First-principles data

## CdPd7BrF15 (space group R3, No. 146)
r2SCAN0 results
E_f: -1.67 eV per atom

## KAgPaAsSe2 (space group Cmcm, No. 63)
hybrid DFT (HSE06) results
theoretical band gap: 1.37 eV

## Gd2Si2O7 (gadolinium disilicate) (space group Pnma, No. 62)
r2SCAN+rVV10 results
E_f: -3.49 eV per atom

## Cu2ZnSiS4 (space group Pc)
DFT (r2SCAN) results
E_f: -0.68 eV per atom

## Ba3Zr2S7 (space group P21/m)
r2SCAN+rVV10 results
1/ε∞ − 1/ε_0 entering the cooling rate: 0.1117

## intermetallic LaPrNi8Ru2 (space group Pmmm, No. 47), H in an interstitial position (H(i))
DFT (r2SCAN) results
remark: 4f moments left out
net moment loss −ΔM on addition of one H atom: 1.26 μ_B

## Co4AlGe3 (cobalt aluminum germanide) (space group R3, No. 146)
DFT (r2SCAN) results
net magnetization: 0.38 μB per atom

## RhCuGa2 (space group P21)
r2SCAN+rVV10 results
net magnetization: 0.00 μB per atom

## B17PN18 (space group P3m1, No. 156)
DD-RSH-CAM results
theoretical band gap: 5.24 eV

## InP3 (indium triphosphide) (space group R-3m, No. 166)
r2SCAN+rVV10 results
net magnetization: 0.00 μB per atom

## intermetallic TaRh2Pt (space group P4/mmm, No. 123), no spin
DFT (r2SCAN) results
theoretical band gap: 0.00 eV

## Pt4Ge (platinum germanide) (space group P3m1, No. 156)
r2SCAN+rVV10 results
cell volume per atom: 15.3 Å3/atom